{"formula": "γ-N3Nb4", "xc": "rev-vdW-DF2", "remark": "not checked against measurements", "enthalpy of formation at 298 K from solid Nb and N2 gas at 1 bar (harmonic approximation) [eV per atom]": -1.137}
{"formula": "gas-phase reaction Hf(NiPr2)(OMe)3 → HfH(OMe)3 + iPrN=CMe2", "xc": "PBE0-D3(BJ)", "remark": "not checked against measurements; the saddle lies below the separated products", "ΔH^‡(298 K), single step [kJ/mol]": 162.9, "ΔS^‡ for one step at 298 K, 1 bar [J/(mol K)]": -20}